Calculated properties

SnGa$_{3}$Co$_{2}$ (space group Fmm2, no. 42) by PET-OMat-S (machine-learned potential) (remark: doubtful: the cell and its end members may not have kept one structure) → energy of mixing from CoSn2 and CoGa2 in the I4/mcm structure 42.28 meV/atom
Zn$_{2}$AuMn (space group I$\bar{4}$m2, no. 119), (1 0 0) surface, 4.0 Å thin film by r²SCAN → magnetic moment 1.12 μB/atom
V$_{3}$TiC$_{2}$P$_{2}$ (space group P3m1, no. 156), (11$\bar{2}$0) surface, 4.6 Å thin film by v2-sregTM → work function 4.46 eV
K4Ag3AuC8 (space group Fmmm) by GGA-PBEsol (remark: doubtful) → hole mass (harmonic mean over directions) 1.941 m_e